| Formula | Space group | System | Method | Remark | ΔE_sub [eV] |
|---|---|---|---|---|---|
| Hf2Pt2Se5Te3 | Pm | arsenic atom occupying a selenium lattice site (site 3 of 5), 1 in every 10 substituted | HSE06+D3(BJ) | doubtful: it includes the strain energy of another functional's geometry | 1.53 |
| Cu2CdGeSTe3 | Cm | iodine atom occupying a tellurium lattice site (site 1 of 2), 1 in every 12 substituted | DFT-HSE06 | doubtful: it includes the strain energy of another functional's geometry | 0.73 |